First-principles data

## the aqueous cleavage of the Si-N bond of Si(NH2)3-NHSiH3 (a cluster model of silicon nitride) by HF, 3 further explicit waters, etchant at 1 mol/L, associative path
r2SCAN-D4/SMD//B3LYP-D4 results
remark: this method missed its lab check; in ωB97M-V/SMD it lies below a neighboring minimum, so is no barrier from that side
Gibbs free energy of the second transition state (H transfer) relative to the separated reactants at 25 °C: -8.2 kJ/mol
relative Gibbs energy of TS4 (Si-N bond breaking, 25 °C, separated reactants set to zero): -11.2 kJ/mol